First-principles data

Compound; Symmetry; Case; Functional; Result
Ca1 O6 Pb1 Ti2; Pmm2, No. 25; -; optB88-vdW; computed minimum direct band gap 2.992 eV
Ag1 Sb2 Sn1; P4mm, No. 99; -; DFT-PBEsol; computed electronic band gap 0.00 eV
Ge5 S1 Se2 Te2; R3m, No. 160; -; DFT-PBEsol; atomic volume 22.6 Å3/atom
Ag1 Cu1 In2 Se4; I-4, No. 82; +4.5% [001]/[100] shear strain; PET-OMAD-S (machine-learned potential); minimum optical phonon frequency ω_min at the Γ point (imaginary modes negative) 36.18 cm⁻¹